Simulation summary

interstitial H in amorphous In-Ga-O with an In/Ga atomic ratio of 1/2, charge -1, with H bonded to Ga at 1.74 Å, In at 1.95 Å, In at 2.45 Å, and 2.33 Å from the nearest O
functional: DFT (r2SCAN)
remark: a learned potential made the glass; this method's wavenumbers just missed their lab check
highest H vibrational frequency in the harmonic approximation: 1367 cm⁻¹
QTAIM charge of H: -0.49 e

a free-standing (001) film of 8 cation layers cut from monoclinic (P21/c) Hf0.5Zr0.5O2, Hf and Zr in alternate planes, bare
functional: HSE06 on r2SCAN+rVV10 geometries
remark: not checked against measurements
E_surf (mean of both faces): 1.54 J/m²
E_rel (reference: bulk monoclinic P21/c): 320.6 meV per cation
energy of the parent bulk crystal relative to the bulk monoclinic (P21/c) phase: 0.1 meV per cation
magnitude of the vacuum potential step across the slab: 0.17 eV

hydroxylated m-HfO2(001) surface at a bridging OH coverage of 7.6 nm⁻², band of the skeletal bend at OH bonded to two Hf (mixed with the antisymmetric Hf-O stretch of OH bonded to two Hf; bend of OH bonded to two Hf; one mode per cell) at the reacting site before the step O-H* + HfCl4 → O-HfCl3* + HCl, 1.1 nm² cell
functional: r2SCAN+rVV10
remark: less sure, as it couples to atoms that were held
participation of the named motion in the band: 41 %

reaction Ti(Cp)* → Ti(cyclo[CCHCHCHCH])* + H* on Si-terminated C54-TiSi2(111)
functional: harmonic transition-state theory on optB88-vdW//rev-vdW-DF2
remark: the same calculation in rev-vdW-DF2 missed its lab check on barriers; the barrier may be too low, as DFT didn't follow the whole path
log10 k_fwd (s⁻¹) at 200 °C: -6.8
log10 k_fwd (s⁻¹) at 300 °C: -3.4
log10 k_fwd (s⁻¹) at 400 °C: -1.1
log10(k_rev/s⁻¹) at 300 °C, per site at unit coverages: 1.7

body-centered cubic elemental tantalum, Au_Ta defect
functional: DFT (r2SCAN)
remark: the same calculation in PBEsol missed its lab check
diagonal component of the isotropic elastic dipole tensor, P_11 = P_22 = P_33 (positive for lattice expansion): -2.4 eV

reaction MoCl5(g) + 13/4 SiH2I2(g) → MoSi2(s) + 5/4 SiCl4(g) + 13/2 HI(g)
functional: CCSD(T) with measured sublimation enthalpies and rev-vdW-DF2's formation energy of the solid
change in enthalpy on reaction, ΔH, at 298 K: -2.75 eV

Mo–O bond cleavage in MoO2(OH)-OMoO2OH (MoO3 cluster model) by acetic acid in aqueous solution, 3 further explicit waters, etchant at 1 mol/L, a path on which the metal first binds the new group
functional: r2SCAN-D4/SMD//B3LYP-D4
remark: this method missed its lab check; the change with temperature is unreliable; rough, as its top isn't a saddle; B3LYP-D4 and ωB97M-V disagree, so the saddle may be misplaced; the metal has fewer neighbors than in many solids, so may react far more easily than its film; the metal may hold too few waters; ωB97M-V's barriers on metals are below measured ones; forms with a further bridge, which can be much lower, were left out
base-10 logarithm of the per-bond Eyring rate in s⁻¹ at 80 °C and an etchant concentration of 1 mol L⁻¹: 6.0

dissociative electron ionisation of isolated Hf(OH)2 (products: Hf(OH), OH⁺, 2 e⁻)
functional: CCSD(T)//ωB97X-D3(BJ)
remark: not checked against measurements
E_th (thermochemical, 0 K): 18.60 eV

hydroxylated α-Al2O3(0001), with 15.3 bridging OH per nm², surface O atom (bonded to H and Al, and to Al of the adsorbate; donating 2 H bonds to O; 0.2 Å above the adsorbate-free surface's top heavy atom) beside the adsorbed product of the step O-H* + AlEt3 → O-AlEt2* + C2H6, coverage 0.73 per nm²
functional: HSE06 ΔSCF on r2SCAN+rVV10 geometries
remark: its lab check passed, but had no case like this; the product may have lower forms
O 1s binding energy (referenced to the vacuum level of the adsorbate-free surface, calibrated to one measured line): 536.10 eV
binding energy offset of the oxygen 1s photoemission peak from the substrate's own peak: 1.94 eV

proton bound to O at the head-to-tail 90° domain wall on (011) in polar orthorhombic (Pca21) HfO2, a twin that exchanges b and c, by the operation (a,c,b), charge +1, defect at (0.25, 0.75, 0.75) of the non-polar parent's cell, 3-fold O site, one defect per 74 Å² of wall, wall moving with oxygen staying in its cation tetrahedron
functional: r2SCAN+rVV10
remark: not checked against measurements; the periodic cell distorts the wall's potential step; the wall slides freely from some places; uncorrected for its images' field, which can attract the wall
ΔE_barrier for the DW to pass the defect, overall, easier direction: 0.406 eV
overall activation energy for the domain wall to cross the defect, harder direction: 0.664 eV

gaseous CH2F2, name: difluoromethane
functional: ωB97M-V//ωB97X-D3(BJ)
adiabatic ionisation energy: 12.40 eV

cubic strontium titanium trioxide (space group Pm-3m), Mo_Ti defect, in the growth that favours it most, with chemical potentials relative to the elements of -0.19 eV for Mo and -4.26 eV for Ti
functional: r2SCAN with HSE06 band edges
remark: not checked against measurements
formation energy (charge +2, Fermi level at VBM): -5.34 eV
formation energy (charge 0, Fermi level at VBM): 0.06 eV
formation energy (charge -1, Fermi level at VBM): 2.91 eV
formation energy for E_F in the middle of the band gap: -2.01 eV

gaseous SiH3(iBu)
functional: PBE0-D3(BJ)
total dipole moment: 0.92 D
ε_HOMO: -8.42 eV
computed HOMO-LUMO energy gap: 8.23 eV
ZPE: 384.4 kJ mol⁻¹
molar entropy under standard conditions of pressure, 298 K: 359 J/(mol K)
strongest infrared absorption peak, harmonic wavenumber: 2206 cm⁻¹

bare TiN(100) + 2.8 O/nm², recoil ejection of TiO from the surface, kick along the outward normal to the group TiO as a whole, which has 5 Ti-N bonds to the surface and whose Ti lies 1.65 Å below the highest atom, 0.71 nm² cell at 0 K
functional: r2SCAN+rVV10 on r2SCAN geometries
remark: not checked against measurements
energy cost of removing a neutral TiO group with both fragment and surface held rigid: 7.74 eV

anion dissociation (AlHI2⁻ → AlI2⁻ + H, gas phase)
functional: ωB97M-V//ωB97X-D3(BJ)
remark: not checked against measurements
dissociation energy at 0 K: 1.93 eV

β-trisilicon tetranitride, (Al_Si + Si_N) complex, charge +4, Cs symmetry, local vibrational mode: the 3rd highest of 3, mostly of atoms other than the defect's Al, in a phonon gap
functional: DFT (r2SCAN)
remark: its lab check passed, but had no case like this; may lie within the host's longitudinal optical band
harm. freq.: 777 cm⁻¹